DFT results

We ran optB86b-vdW on a (110) slab of Sr2AgBi (Fm-3m) (8.4 Å thick film) (remark: doubtful: it includes the strain energy of another functional's geometry) and found that its surface formation energy is 0.64 J m⁻². When zinc substituting for aluminum (site 1 of 2) in In2GaAl3Sb6 (Pmm2) (1 out of 6) is calculated with hybrid DFT (HSE06), the theoretical largest Eg near the Fermi energy is 1.040 eV and the theoretical gap between the highest occupied and lowest unoccupied levels is 0.000 eV. We ran DFT-PBEsol on La7NdRh2Ag6 (Fmm2) and found that its formation energy from the elements is -0.33 eV/atom. When chromium substituting for germanium in ZnGeO3 ilmenite (1 out of 8) is calculated with rSCAN (remark: doubtful: it includes the strain energy of another functional's geometry), the energy of substitution is -0.24 eV.